{"formula": "FeAs₂ (101)/Ba₂ZnO₃ (001), fit 2", "xc": "r2SCAN+rVV10 with HSE06 band edges", "VBM of FeAs₂ relative to Ba₂ZnO₃ [eV]": 2.34, "CBM of FeAs₂ relative to Ba₂ZnO₃ [eV]": -0.808}
{"formula": "TiZr on an amorphous SiO₂ substrate", "xc": "DFT (r2SCAN)", "remark": "a learned potential made the glass", "effective metal work function [eV]": 3.71, "work function of the separated electrode [eV]": 3.42, "W_sep (unrelaxed) [J/m²]": 3.71}
{"formula": "P4/mmm PdHg(101) on Imma BaAg2(011)", "xc": "r2SCAN+rVV10", "work per unit area to separate the interface into two free surfaces [J/m²]": 1.55, "shortest interfacial contact distance [Å]": 2.76, "interfacial contact potential [eV]": 2.47}
{"formula": "InSb (110)/Sc₂S₃ (001)", "xc": "r2SCAN+rVV10 with HSE06 band edges", "VBM of InSb relative to Sc₂S₃ [eV]": 1.38, "CBM of InSb relative to Sc₂S₃ [eV]": -0.467}
{"formula": "P213 RhSi(110) on P21/c La2SiO5(010)", "xc": "r2SCAN+rVV10", "shortest interfacial contact distance [Å]": 1.70, "interface dipole Δ [eV]": 1.82}
{"formula": "P63/mmc YCuO2(11-20) on Pnma SrH2(001), fit 2", "xc": "r2SCAN+rVV10", "work per unit area to separate the interface into two free surfaces [J/m²]": 1.48, "shortest interfacial contact distance [Å]": 2.22, "interface dipole Δ [eV]": -0.0818}
{"formula": "R-3m RbPrSe2(10-14) on Fd-3m Ge(100)", "xc": "r2SCAN+rVV10", "work per unit area to separate the interface into two free surfaces [J/m²]": 0.778, "shortest interfacial contact distance [Å]": 2.54, "interface dipole Δ [eV]": -1.28}
{"formula": "BaO₂ (001) on a ScAlN₂ (010) [wurtzite (10-10)] substrate", "xc": "r2SCAN+rVV10", "work per unit area to separate the interface into two free surfaces [J/m²]": 1.31, "shortest interfacial contact distance [Å]": 1.50, "interface dipole Δ [eV]": -0.132}
{"formula": "R-3m SnSb2Te4(0001) on Fd-3m Si(111), fit 2", "xc": "r2SCAN+rVV10", "shortest interfacial contact distance [Å]": 2.61}
{"formula": "single-layer phosphorene on a Bi (01-12) electrode", "xc": "r2SCAN+rVV10", "W_ad (unrelaxed) [J/m²]": 0.393, "interface distance d [Å]": 3.33, "contact work function [eV]": 4.09, "E_vac(with sheet) − E_vac(without sheet) [eV]": 0.347}
{"formula": "Al3Sc(111) on Ti-ended Ti2AlC(0001) (211 MAX structure)", "xc": "r2SCAN+rVV10", "reversible work per unit area to separate the interface into two free surfaces [J/m²]": 3.67, "adhesion work (no more than twice the surface energy of the metal) [J/m²]": 3.00, "equilibrium contact angle [°]": 0, "interface spacing [Å]": 2.46}
{"formula": "Ge₂Sb₂Te₅ (0001)/SiO₂ (001) [P4₁2₁2]", "xc": "r2SCAN+rVV10 with HSE06 band edges", "VBM of Ge₂Sb₂Te₅ relative to SiO₂ [eV]": 3.95, "CBM of Ge₂Sb₂Te₅ relative to SiO₂ [eV]": -3.28}
{"formula": "ThOSe (001)/Ag₂SO₄ (111)", "xc": "r2SCAN+rVV10 with HSE06 band edges", "VBM of ThOSe relative to Ag₂SO₄ [eV]": 0.913, "CBM of ThOSe relative to Ag₂SO₄ [eV]": -0.939}
{"formula": "cubic BN (111)B on a PbCl₂ (001) substrate", "xc": "r2SCAN+rVV10", "work per unit area to separate the interface into two free surfaces [J/m²]": 0.763, "shortest interfacial contact distance [Å]": 1.82, "interface dipole Δ [eV]": 1.02}
{"formula": "NaBiO₃ (0001) on a BaSnO₃ (100) substrate", "xc": "r2SCAN+rVV10", "work per unit area to separate the interface into two free surfaces [J/m²]": 0.848, "shortest interfacial contact distance [Å]": 2.24, "interface dipole Δ [eV]": -1.52}
{"formula": "SrZnO₂", "sg": "P3₁21", "xc": "DFT (r2SCAN)", "ΔE_f [eV per atom]": -2.30}